{"compound": "zinc-blende SiGe", "space_group": "No. 216", "system": "(110) slab, 11.7 Å film with H-terminated surfaces", "method": "DFT-PBE", "calculated bandgap energy [eV]": 1.0, "experiment": "Si0.5Ge0.5 (alloy, amorphous): optical gap 1.43 eV (film, hydrogenated a-Si,Ge:H, about 50 at.% Ge, magnetron sputtered, Tauc plot)"}
{"compound": "tetragonal InSc2Y2N5", "space_group": "No. 139", "system": "(110) slab, film 7.1 angstroms in thickness", "method": "r2SCAN+rVV10", "electron affinity [eV]": 2.9}